According to r2SCAN+D3(BJ), B substituting for Ge (site 1 of 2) in SnZrGe2Si2N8 (Pm) (1 in 6) has a net spin moment of the cell of 1 μB and a largest spin moment on one atom of 0.356 μB.
At the PBEsol level, the neutral V_P defect in WZ indium monophosphide (36-atom cell) (remark: doubtful) shows a net spin moment of the cell of 0.244 μB and a largest spin moment on one atom of 0.013 μB.
At the r²SCAN level, the neutral H_i defect in Cs3SbAsI9 (#156) (28-atom cell) (remark: doubtful) shows a net spin moment of the cell of 0.333 μB and a largest spin moment on one atom of 0.087 μB.
At the PBE+U level, Mn substituting for Cu (site 2 of 2) in Cu2ZnSnS4 (I-4) (under -0.8% of biaxial strain in the (001) plane, 25% Mn) (remark: doubtful: the moment doesn't fit the electron count, so bands are partly filled on this k-mesh) shows a net spin moment of the cell of 4.337 μB and a largest spin moment on one atom of 4.086 μB.
According to r²SCAN, the neutral V_Ge defect (site 5 of 6) in Ge6Si (#12) (42-atom cell) (remark: doubtful: the moment doesn't fit the electron count, so bands are partly filled on this k-mesh) has a net spin moment of the cell of 0.646 μB and a largest spin moment on one atom of 0.087 μB.
According to PBE, the Cd_In defect in InAlO3 (indium aluminum oxide) (#155) (1 in 8) has a net spin moment of the cell of 0.999 μB and a largest spin moment on one atom of 0.091 μB.
At the PBEsol level, the Sb_Si defect in SiGe2N4 (#11) (1 in 4) (remark: doubtful) shows a net spin moment of the cell of 0.495 μB and a largest spin moment on one atom of 0.091 μB.
At the r²SCAN level, the neutral V_P defect (site 3 of 3) in ordered AlP0.6As0.4 (#8) (30-atom cell) (remark: doubtful) shows a net spin moment of the cell of 0.333 μB and a largest spin moment on one atom of 0.035 μB.
According to r2SCAN+D3(BJ), the neutral V_Mg defect in spinel dimagnesium silicate (56-atom cell) has a net spin moment of the cell of 2 μB and a largest spin moment on one atom of 0.199 μB.
At the LAK level, the neutral V_As defect in Al6As2PSb3 (#157) (36-atom cell) (remark: doubtful) shows a net spin moment of the cell of 0.250 μB and a largest spin moment on one atom of 0.016 μB.
According to PBEsol+U, the neutral V_Fe defect in barium monoferrite (BaFe2S4) (28-atom cell) has a net spin moment of the cell of 2 μB and a largest spin moment on one atom of 3.476 μB.
At the PBE level, the Cl_Se defect (6-fold site) in silver chromium diselenide (AgCrSe2) (#160) (1 in 14) shows a net spin moment of the cell of 22 μB and a largest spin moment on one atom of 3.092 μB.
At the r²SCAN level, the N_C defect (site 4 of 7) in 21R-carborundum (#160) (14.3% N) (remark: doubtful) shows a net spin moment of the cell of 0.220 μB and a largest spin moment on one atom of 0.026 μB.
At the WC level, Au substituting for Cd in CdPtF6 (R-3) (1 in 4) shows a net spin moment of the cell of 1 μB and a largest spin moment on one atom of 0.486 μB.
According to LDA, the neutral V_Mg defect (site 1 of 2) in ordered MgGe0.5Si0.5N2 (#4) (32-atom cell) has a net spin moment of the cell of 2 μB and a largest spin moment on one atom of 0.278 μB.
At the PBE level, the Cd_Ga defect (6-fold site) in GaAlGeO5 (#7) (1 in 4) (remark: doubtful) shows a net spin moment of the cell of 0.500 μB and a largest spin moment on one atom of 0.115 μB.